DFT results

r2SCAN gives TiVMoB6 (space group P6mm) an energy of formation of -0.7 eV per atom. r2SCAN gives BaSrHgGe (space group P4/nmm) an energy of formation of -0.7 eV per atom. r2SCAN gives Sr7Ga4Al6Ge36 (space group P23) an energy of formation of -0.2 eV per atom. rev-vdW-DF2 predicts that Na3Li3Sb2F12 (space group Ia-3d) has an energy of formation of -2.7 eV per atom. r2SCAN predicts that Y9Sn4Se10 (space group C2/m) has an energy of formation of -1.8 eV per atom. BEEF-vdW predicts that La2BiAl3O9 (space group P-3c1) has an energy of formation of -2.9 eV per atom. HSE06 predicts that Os2TaAl (space group Fm-3m) has an energy of formation of -0.8 eV per atom. r²SCAN+U gives NiPd2O3 (space group Cccm) an energy of formation of -0.8 eV per atom. r2SCAN gives NaZnAlS3 (space group Pmn21) an energy of formation of -1.2 eV per atom. r2SCAN predicts that LaB2C2 (space group P4/mbm) has an energy of formation of -0.5 eV per atom. In the lab, BaCO3 (Pnma) shows a formation enthalpy of -1213.2 kJ/mol (298 K). HSE06 gives witherite (BaCO3) (space group Pnma) an energy of formation of -2.4 eV per atom. r²SCAN+rVV10 gives Ge(SeO3)2 (space group P-3) an energy of formation of -1.1 eV per atom. r²SCANh predicts that LiNbMoO6 (space group R3) has an energy of formation of -2.4 eV per atom. PBEsol predicts that Sc3Ru4Sn (space group Im-3m) has an energy of formation of -0.5 eV per atom. r²SCAN+rVV10 gives AlSiSe (space group R-3m) an energy of formation of -0.6 eV per atom. r2SCAN gives Cs2SrSiS4 (space group I-42m) an energy of formation of -1.5 eV per atom.